Simulation summary

[PET-OMat-S (machine-learned potential)] (100)-oriented B27 TiSi surface, 9.8 Å thin film: specific surface energy = 2.27 J m-2
[MACE-MPA-0+D3(BJ) (machine-learned potential)] HgBrI (space group P-4m2): Hill-averaged shear modulus G_H = 4.77 GPa, Young's modulus (Voigt–Reuss–Hill average) = 12.66 GPa, elastic stiffness c11 = 23.63 GPa, elastic stiffness c12 = 5.01 GPa, elastic stiffness c13 = 9.52 GPa, elastic stiffness c33 = 14.67 GPa
[DFT (LDA)] Cs₂Na₂TeS (space group P4mm), neutral cesium-site vacancy (V_Cs) (14-fold site), 24-atom supercell (remark: doubtful): total spin magnetic moment of the cell = 0.026 μB, highest spin moment of any atom = 0.002 μB
[rev-vdW-DF2] 2H-MoS₂ (space group P6₃/mmc), neutral molybdenum antisite on the sulfur site (Mo_S), 24-atom host supercell, S-rich regime: defect formation enthalpy ΔH_f = 8.31 eV
[DFT (LDA)] SiGe5N8 (space group I-4), Ga substituting for Ge (site 2 of 2), 20% Ga (remark: doubtful: the moment doesn't fit the electron count, so bands are partly filled on this k-mesh): total spin magnetic moment of the cell = 0.896 μB, highest spin moment of any atom = 0.122 μB
[PET-OMat-S (machine-learned potential)] (101̄0)-oriented alpha-AlF₃ surface, 4.3 Å thin film: specific surface energy = 0.60 J m-2
[DFT-PBEsol] Ti2CoAl3 (space group P4mm), (110) surface, 6.1 Å film: mean nearest-neighbour distance = 2.545 Å, height difference between the highest and lowest nuclei in the film = 4.561 Å, shortest interatomic distance = 2.332 Å
[DFT-PBE] TiNbAlC (space group P-6m2), (11-20) surface, 4.6 Å film: vacuum work function = 3.73 eV
[DFT-r2SCAN] A15 Ti₃Au: D(E) averaged from about 0.4 eV below to about 0.4 eV above E_F = 0.998 states/eV per atom
[DFT-r2SCAN] YC₆ (space group P6₃/mmc), neutral carbon-site vacancy (V_C), 42-atom host supercell, C-rich regime (remark: doubtful: it includes the strain energy of another functional's geometry): defect formation enthalpy ΔH_f = 1.88 eV
[optB88-vdW] Ag₂Cd (space group Immm): ΔE_f = -0.06 eV atom⁻¹
[PBE+D3(BJ)] Bi₂Sb₂S₃TeSe₂ (space group Pm): energy relative to the composition-weighted average of Bi₂Sb₂S₃Se₃ and Bi₂Sb₂S₃Te₃ in their Cm forms = 13.81 meV atom⁻¹
[DFT (LDA)] (112̄0)-oriented NbW₂CN₂ surface (space group P6̄m2), 4.3 Å thin film: specific surface energy = 3.60 J m-2
[PBE+D3(BJ)] BiSbSeTe₂ (space group C2/m), nanosheet, 1L: VBM depth below vacuum = 5.07 eV
[DFT-PBE] NaLi2Rh3O6 (space group C2/m): Hill-averaged shear modulus G_H = 54.08 GPa, Young's modulus (Voigt–Reuss–Hill average) = 140.9 GPa, maximum zone-centre phonon frequency ω_max of the modelled cell = 544.2 cm^-1, energy relative to the composition-weighted average of NaRhO₂ and LiRhO₂ in their R3̄m forms = 15.87 meV atom⁻¹, isotropic Poisson ratio (VRH) = 0.302, longitudinal acoustic velocity (polycrystalline average) = 5.656 km/s
[DFT-PBEsol] YMn₆Sn₄Ge₂ (space group P6/mmm) (remark: doubtful: it includes the strain energy of another functional's geometry): ΔE_f = -0.26 eV atom⁻¹